Formula  System  Functional  Remark  Base-10 logarithm of the reaction probability per incident gas molecule at 300 °C, if not blocked by the layer
reaction Si2H6* → 2 SiH3* on Ru(10-15) precovered with 2.4 Me-amd per nm²  1.69 nm² cell, Me-amd: N,N'-dimethylacetamidinate  harmonic transition-state theory on rev-vdW-DF2  this method missed its lab check on clean surfaces' barriers; the barrier may be far too high, as the path may not begin at the reactant's lowest pose; any barrier to entering the layer is left out; only an estimate, as no saddle converged  0.0
(CH3)3CNH2* → (CH3)3CNH* + H* on Mo(110) precovered with 2.7 CH2CHCH2/nm²  1.12 nm² cell  harmonic transition-state theory on optB88-vdW//rev-vdW-DF2  the same calculation in rev-vdW-DF2 missed its lab check on clean surfaces' barriers; the barrier may be too high, as the path starts above the reactants' lowest state; any barrier to entering the layer is left out; may be too fast, as any rise to the separated fragments isn't counted  -2.0